Simulation summary

| Formula | Case | Method | Remark | Result |
|---|---|---|---|---|
| clean Cu(111) | bis(hexafluoroacetylacetonato)copper adsorbed on a full inhibitor layer of butanethiol (bound by BuSH → C4H9S* + ½ H2; 6.1 per nm²), 1.48 nm² cell | transition-state theory on optB88-vdW//r2SCAN+rVV10 | not checked against measurements; with estimated vibrations | molecular desorption activation energy from the local Arrhenius slope at 250 °C 1.39 eV; decadic logarithm of the molecular desorption rate constant in s⁻¹ at 150 °C 2.3; decadic logarithm of the molecular desorption rate constant in s⁻¹ at 250 °C 5.4; decadic logarithm of the molecular desorption rate constant in s⁻¹ at 350 °C 7.6 |
| hydroxylated (-111) surface of monoclinic HfO2 with terminal and bridging OH coverages of 2.3 and 2.3 nm⁻², respectively | reaction Ru(dmbd)(CO)3 → RuC9H10O3* (in which the surface's O-H bond parts; Ru(dmbd)(CO)3 = tricarbonyl(2,3-dimethylbutadiene)ruthenium), 1.31 nm² cell | r2SCAN+rVV10 | this method missed its lab check on barriers | barrier height measured from the adsorbed state 0.79 eV; TS energy relative to separated reactants -0.35 eV |
| NH2- and H-passivated Si(100)-(2×1) with one of each on every dimer and the NH2 groups lined up on a single side of the row | reaction Si-H* + Ru(tmm)(CO)3 → Si-Ru(CO)3(tmm·H)* (Ru(tmm)(CO)3 = tricarbonyl(trimethylenemethane)ruthenium) at a full inhibitor layer of butanethiol (bound by BuSH + NH2* → C4H9S* + NH3; 3.4 per nm²), 1.18 nm² cell, gas at 10 Pa | transition-state theory on optB88-vdW//r2SCAN+rVV10 | not checked against measurements; an unconfirmed saddle; with estimated vibrations | kB T² d ln k/dT for the reaction from the adsorbed state at 250 °C 1.56 eV; common logarithm of the forward reaction rate coefficient (per second, from the adsorbed state) at 250 °C -2.7; log10 of the backward rate constant (s⁻¹) at 250 °C 4.9; log10(forward TOF / s⁻¹) at 250 °C, without the back reaction -11.3 |
| clean W(110) | reaction ZrCp(NMe2)3 → C11H22N3Zr* + H* (by C-H scission; ZrCp(NMe2)3 = (cyclopentadienyl)tris(dimethylamido)zirconium) at a full inhibitor layer of aniline (bound by aniline → C6H6N* + ½ H2; 2.7 per nm²), less one molecule per cell,, 1.48 nm² cell, gas at 10 Pa | transition-state theory on rev-vdW-DF2//r2SCAN+rVV10 | not checked against measurements; assumes that the H is carried off; with estimated vibrations | log10 of the net rate per site in s⁻¹ at 150 °C, ignoring competing reactions 2.2; log10 of the net rate per site in s⁻¹ at 250 °C, ignoring competing reactions 0.4; log10 of the net rate per site in s⁻¹ at 350 °C, ignoring competing reactions -0.8 |
| TiN(100) (clean surface) | reaction [CH3O]* + Mo(cht)(CO)3 → [CH3O]Mo(cht)(CO)2* + CO (Mo(cht)(CO)3 = tricarbonyl(cycloheptatriene)molybdenum) at a full inhibitor layer of trimethoxy(propyl)silane (bound by Si(nPr)(OMe)3 → SiC5H13O2* + CH3O*; 1.7 per nm²), less one molecule per cell,, 1.78 nm² cell, gas at 10 Pa | transition-state theory on optB88-vdW//r2SCAN+rVV10 | not checked against measurements; a spectator ligand has slipped on or left its metal; the separated products may be too high; with estimated vibrations | −kB d ln k_des/d(1/T) of the gaseous product at 250 °C 1.07 eV; log10 k_des (k_des in s⁻¹) for the gaseous product at 250 °C 6.6 |
| Si0.5Ge0.5(100)(2×1) at 1 ML H coverage (one H on each dimer atom) | reaction Ge-H* + Si3H8 → Ge-SiH3* + SiH3(SiH3), 1.22 nm² cell | rev-vdW-DF2//r2SCAN+rVV10 | not checked against measurements; one random arrangement of the alloy | reaction energy with the products still adsorbed, referenced to the separated reactants -0.59 eV; net reaction energy with reactants and products at infinite separation -0.38 eV; product desorption energy 0.21 eV |
| clean Pt(111) | reaction MoO2(acac)2 → MoO(acac)2* + O* (MoO2(acac)2 = bis(acetylacetonato)dioxomolybdenum), 1.67 nm² cell | RPBE//r2SCAN+rVV10 | r2SCAN+rVV10 missed its lab check on barriers; a higher saddle may lie on the way; an unconfirmed saddle; its electronic state is in doubt | barrier height measured from the adsorbed state 0.31 eV; TS energy relative to separated reactants 2.24 eV |
| β-Si3N4(0001) with 6.0 OH and 6.0 NH per nm², carrying the product of O-H* + MoCp2H2 → O-MoH(C5H5)2* + H2 | reaction MoH(C5H5)2* + H2 → MoH2(C5H5)2* + H* (with that H on an atom that held the fragment, and then MoC10H12 leaves to the gas), 1.50 nm² cell | r2SCAN+rVV10 | the slab has a lower form | length of the new H-O bond in the product 0.98 Å; length of the new Mo-H bond in the product 1.69 Å |
| methyl-functionalized amorphous SiO2 (model of SiOCH) with 2.8 Si-CH3/nm² and 1.4 OH/nm² | reaction O-H* + Ir(MeCp)(chd) → O-Ir(chd)* + MeCpH (Ir(MeCp)(chd) = (1,3-cyclohexadiene)(methylcyclopentadienyl)iridium) at a full inhibitor layer of (dimethylamino)trimethylsilane (bound by SiMe3(NMe2) + H* → SiC3H9* + C2H7N; 0.7 per nm²), 1.45 nm² cell, gas at 10 Pa | transition-state theory on r2SCAN+rVV10 | not checked against measurements; one patch of a glass that a learned potential made; the slab may have a lower form; with estimated vibrations | log10 of the net rate per site in s⁻¹ at 150 °C, ignoring competing reactions -16.8; log10 of the net rate per site in s⁻¹ at 250 °C, ignoring competing reactions -12.9; log10 of the net rate per site in s⁻¹ at 350 °C, ignoring competing reactions -10.7 |
| clean Mo(110) | reaction MoO2Cl2 → MoO2Cl* + Cl* at a full inhibitor layer of octylphosphonic acid (bound by OctPO3H2 → PC8H18O3* + ½ H2; 5.9 per nm²), 1.54 nm² cell, gas at 10 Pa | transition-state theory on r2SCAN+rVV10 | not checked against measurements; from a constrained structure, not a true saddle; its electronic state is in doubt; the inhibitors move aside, over an unknown barrier; the top may be a constrained point on the way into the layer; with estimated vibrations | log10(A / s⁻¹) for the reaction from the adsorbed state at 400 °C 11.8; common logarithm of the forward reaction rate coefficient (per second, from the adsorbed state) at 400 °C -35.9 |
| clean Ru(0001) | reaction [C6H6N]* + Hf(MeCp)2Me2 → Me* + [C6H6N]Hf(MeCp)2Me* (Hf(MeCp)2Me2 = dimethylbis(methylcyclopentadienyl)hafnium) at a full inhibitor layer of aniline (bound by aniline → C6H6N* + ½ H2; 1.9 per nm²), 1.57 nm² cell, gas at 10 Pa | transition-state theory on r2SCAN+rVV10 | not checked against measurements; an unconfirmed saddle; the product can fall back, so it assumes a further step that takes 1 s; with estimated vibrations | log10 of the net rate per site in s⁻¹ at 150 °C, ignoring competing reactions 4.1; log10 of the net rate per site in s⁻¹ at 250 °C, ignoring competing reactions 1.6; log10 of the net rate per site in s⁻¹ at 350 °C, ignoring competing reactions -1.0 |
| fluorine-functionalized amorphous Al2O3 at a coverage of 7.2 F/nm² | reaction F* + MoCl5 → Cl* + MoFCl4, 1.11 nm² cell | r2SCAN+rVV10 | this method missed its lab check on barriers; includes a rearrangement of the surface; one patch of a glass that a learned potential made; other bonds change too; the adsorbed molecule has a nearly broken bond; the slab has a lower form | barrier height measured from the adsorbed state 0.33 eV |
| hydroxylated (-111) surface of monoclinic ZrO2, with 4.5 bridging OH groups per nm² | reaction Ru(acac)2(CO)2 → RuC12H14O6* (in which its C bonds to the surface's O; Ru(acac)2(CO)2 = bis(acetylacetonato)dicarbonylruthenium), 1.33 nm² cell, gas at 10 Pa | transition-state theory on rev-vdW-DF2//r2SCAN+rVV10 | this method missed its lab check on sticking probabilities; crowded by its periodic images; includes a rearrangement of the surface; the adsorbed molecule has a nearly broken bond; the saddle may be that of another motion; with estimated vibrations | common logarithm of the forward reaction rate coefficient (per second, from the adsorbed state) at 250 °C -12.0 |
| bare NiAl(110) versus amorphous Si3N4 with 4.3 NH2 and 4.3 NH per nm² | initial uptake of MoF6 with no inhibitor, precursor at 10 Pa | transition-state theory on r2SCAN+rVV10 (no better than guessing on published processes) | this method missed its lab check on sticking probabilities; first steps on ideal surfaces, not a film's selectivity; one patch of a glass that a learned potential made; the slab has a lower form; this approach missed its lab check on selectivity; uptake on NiAl(110) may be too high | decades of uptake selectivity, NiAl(110) over Si3N4, at 250 °C 0.2; decades of uptake selectivity, NiAl(110) over Si3N4, at 400 °C 1.0; decades of uptake selectivity, NiAl(110) over Si3N4, at 550 °C 1.7 |
| amorphous WO3 with 4.1 OH per nm² (a model of tungsten's native oxide) | reaction O-[C5H13O2Si]* + HfCl4 → O-HfCl3* + [C5H13O2Si]Cl at a full inhibitor layer of trimethoxy(propyl)silane (bound by Si(nPr)(OMe)3 + H* → SiC5H13O2* + CH4O; 2.0 per nm²), 1.46 nm² cell, gas at 10 Pa | transition-state theory on ωB97M-V//r2SCAN+rVV10 | not checked against measurements; from a constrained structure, not a true saddle; one patch of a glass that a learned potential made; the separated products may be too high; with estimated vibrations | log10 of the net rate per site in s⁻¹ at 150 °C, ignoring competing reactions -16.5; log10 of the net rate per site in s⁻¹ at 250 °C, ignoring competing reactions -13.5; log10 of the net rate per site in s⁻¹ at 350 °C, ignoring competing reactions -11.4 |